Computed values

Formula, Symmetry, Method, Reflectivity (450 nm) [%], Reflectivity (550 nm) [%], Reflectivity (633 nm) [%], Reflectivity (650 nm) [%]
DyNi2Ge2, I4/mmm, r²SCAN, 40, 38, 42, 44